InCr<sub>3</sub>O<sub>4</sub>Cl<sub>4</sub>, 2D form, biaxial in-plane strain ε = +0.75% by PBEsol → hole conductivity effective mass (directional harmonic mean) 0.846 m₀, maximum local spin moment 2.860 μ_B, elastic strain energy 1.017 meV/atom, average in-plane stress (tensile positive) 1.167 N/m
SnC in No. 186, under biaxial strain of +1% in the (0001) plane by LDA → hole conductivity effective mass (directional harmonic mean) 0.245 m₀
YInAlN<sub>3</sub> in No. 156, under biaxial strain of -3% in the (0001) plane by PBEsol (remark: doubtful) → hole conductivity effective mass (directional harmonic mean) 0.640 m₀
LiNCO in R3m by PBEsol (remark: doubtful) → hole conductivity effective mass (directional harmonic mean) 2.036 m₀
Bi<sub>2</sub>Se<sub>3</sub> in No. 62, ε<sub>biax</sub> = +2% in the (100) plane, all other strains zero by PBE+D3(BJ) (remark: doubtful) → hole conductivity effective mass (directional harmonic mean) 0.378 m₀; vs expt.: unstrained Bi2Se3 (R-3m): hole mass = 0.12 m_e
Al3InP4 in P-43m by PBEsol → hole conductivity effective mass (directional harmonic mean) 0.352 m₀
ordered Ta<sub>0.25</sub>Nb<sub>0.75</sub>N in No. 25, uniaxial ε_[010] = +3%, ε<sub>⊥</sub> = 0 by PBE → hole conductivity effective mass (directional harmonic mean) 0.207 m₀, elastic strain energy 19.71 meV/atom, uniaxial normal stress (compression negative) 18.89 GPa
TiSn<sub>2</sub>SiO<sub>8</sub> in No. 156, P = 1 GPa by PBEsol (remark: doubtful) → hole conductivity effective mass (directional harmonic mean) 3.053 m₀
LaScAl<sub>2</sub>O<sub>6</sub> in No. 155 by PBE → hole conductivity effective mass (directional harmonic mean) 0.975 m₀
Li<sub>6</sub>CdCl<sub>8</sub> in No. 225 by PBEsol (remark: doubtful) → hole conductivity effective mass (directional harmonic mean) 1.380 m₀
YSc<sub>2</sub>InN<sub>4</sub> in No. 25, under biaxial strain of -1% in the (001) plane by PBEsol → hole conductivity effective mass (directional harmonic mean) 0.469 m₀, elastic strain energy 3.349 meV/atom, average in-plane stress (tensile positive) -4.203 GPa
antifluorite K2O in Fm-3m by vdW-DF2 (remark: doubtful) → hole conductivity effective mass (directional harmonic mean) 4.118 m₀